Sr$_{3}$MnN$_{3}$ (space group Cmcm), manganese-site cadmium, substitution level 1/4; r2SCAN meta-GGA (remark: doubtful); net spin magnetisation per cell 3 Bohr magnetons
WMoS$_{3}$Te (space group R3m), neutral tellurium antisite on the molybdenum site, 54 atoms per supercell; SCAN+rVV10; net spin magnetisation per cell 2.002 Bohr magnetons; maximum local spin moment 0.160 Bohr magnetons
W2Se3Te (space group Pmm2), Bi substituting for Te, 1 in 4; optB88-vdW (remark: doubtful: the moment doesn't fit the electron count, so bands are partly filled on this k-mesh); net spin magnetisation per cell 0.751 Bohr magnetons; maximum local spin moment 0.146 Bohr magnetons
MgO$_{8}$Cl$_{2}$ (space group P2$_{1}$/c), oxygen-site nitrogen (site 4 of 4), substitution level 1/32; WC; net spin magnetisation per cell 1 Bohr magnetons; maximum local spin moment 0.657 Bohr magnetons
CaC$_{2}$-III (space group C2/m), carbon-site boron (5-fold site), substitution level 1/16; r2SCAN+D4; net spin magnetisation per cell 1 Bohr magnetons; maximum local spin moment 0.182 Bohr magnetons
Li2O (space group Fm-3m), Se substituting for Li, 1 in 16; r2SCAN meta-GGA; net spin magnetisation per cell 1 Bohr magnetons; maximum local spin moment 0.258 Bohr magnetons
GaSF, neutral gallium vacancy in a sheet, 48 atoms per supercell; WC; net spin magnetisation per cell 3 Bohr magnetons; maximum local spin moment 0.475 Bohr magnetons
double perovskite NaLa$_{2}$RuO$_{6}$, sodium-site lithium, substitution level 1/4; DFT (PBEsol) (remark: not the ground state); net spin magnetisation per cell 12 Bohr magnetons; maximum local spin moment 1.608 Bohr magnetons
Li$_{2}$CdSiO$_{4}$ (space group Pmn2$_{1}$), silicon-site bismuth, substitution level 1/4; r2SCAN meta-GGA; net spin magnetisation per cell 0.999 Bohr magnetons; maximum local spin moment 0.227 Bohr magnetons
Sr2CoTeO6 (space group P21/c), Sb substituting for Co, 1 in 4; r2SCAN+rVV10; net spin magnetisation per cell 8 Bohr magnetons; maximum local spin moment 2.496 Bohr magnetons
wolframite-type MgWO$_{4}$, tungsten-site germanium, substitution level 1/8; r2SCAN+rVV10; net spin magnetisation per cell 2 Bohr magnetons; maximum local spin moment 0.759 Bohr magnetons
TlGeVCl6 (space group P312), Cd substituting for Tl, 25% Cd; DFT (PBEsol); net spin magnetisation per cell 9 Bohr magnetons; maximum local spin moment 2.020 Bohr magnetons
LiNbO3-type ZnTiO3 (space group R3c), W substituting for Ti, 1 in 8; r2SCAN meta-GGA; net spin magnetisation per cell 1.998 Bohr magnetons
MnFe4Co3 (space group R-3m), neutral Mn vacancy, 32-atom cell; DFT (PBEsol) (remark: doubtful); net spin magnetisation per cell 66.89 Bohr magnetons
fergusonite LuNbO$_{4}$, lutetium-site dysprosium, dopant: Dy, 25%; r2SCAN meta-GGA; net spin magnetisation per cell 5 Bohr magnetons; maximum local spin moment 4.923 Bohr magnetons
Zn3Ga2Ge3N8 (space group P-4), neutral Ga vacancy (site 1 of 2), 32-atom cell; r2SCAN+D3(BJ); net spin magnetisation per cell 3 Bohr magnetons; maximum local spin moment 0.537 Bohr magnetons
Cs$_{3}$Au$_{2}$I (space group P4/mmm), gold-site zinc, dopant: Zn, 12.5%; DFT-LDA (remark: doubtful); net spin magnetisation per cell 0.353 Bohr magnetons; maximum local spin moment 0.079 Bohr magnetons
AgPS$_{4}$ (space group P$\bar{1}$), neutral silver vacancy (site 2 of 2), 36 atoms per supercell; r2SCAN+D3(BJ); net spin magnetisation per cell 1 Bohr magnetons; maximum local spin moment 0.237 Bohr magnetons
rhombohedral BaBiO$_{3}$, bismuth-site manganese (site 2 of 2), substitution level 1/6; HSE06 hybrid DFT (remark: doubtful: the moment doesn't fit the electron count, so bands are partly filled on this k-mesh); net spin magnetisation per cell 3.5 Bohr magnetons; maximum local spin moment 3.158 Bohr magnetons
Sr3Sc4O9 (space group R3), Y substituting for Sr (site 3 of 3), 1 in 6; DFT (PBEsol); net spin magnetisation per cell 1 Bohr magnetons; maximum local spin moment 0.071 Bohr magnetons
Cs$_{5}$Nb$_{2}$S$_{4}$Cl$_{9}$ (space group Immm), niobium-site molybdenum, substitution level 1/4; r2SCAN meta-GGA; net spin magnetisation per cell 1 Bohr magnetons; maximum local spin moment 0.763 Bohr magnetons
ZrSHCl (space group R3m), neutral chlorine vacancy, 28 atoms per supercell; DFT-LDA; net spin magnetisation per cell 1 Bohr magnetons; maximum local spin moment 0.060 Bohr magnetons
delafossite CuInO$_{2}$ (space group R$\bar{3}$m), indium-site zinc, substitution level 1/7; LDA+U; net spin magnetisation per cell 1 Bohr magnetons; maximum local spin moment 0.135 Bohr magnetons
Ra$_{2}$IrNiO$_{6}$ (space group Fm$\bar{3}$m), neutral oxygen vacancy, 30 atoms per supercell; N12 (remark: doubtful: the moment doesn't fit the electron count, so bands are partly filled on this k-mesh); net spin magnetisation per cell 6.179 Bohr magnetons; maximum local spin moment 1.261 Bohr magnetons